crystal & symmetry & theory & calculated electronic band gap [eV] \\
\hline
BiCuInNi3 & P3m1 & HSE & 0.00 \\